According to HSE06 on r2SCAN geometries, an O atom (bonded to 2 In and 2 Zn; 2.77 Å from the defect) at interstitial H (charge -1; as a hydroxyl; nearest metals Zn at 2.4 Å, Zn at 2.4 Å, Zn at 2.6 Å, In at 2.9 Å and In at 3.0 Å) in a-In–Ga–Zn–O with cation ratio In:Ga:Zn = 2:1:2 (remark: such values missed their lab check; a learned potential made the glass; it may ionize in a larger cell; metals trap two of the electrons, and in HSE06 such forms are almost never as stable as charge +1; includes a lasting rearrangement of the glass) has a quadrupole coupling C_Q of ¹⁷O of 2.53 MHz.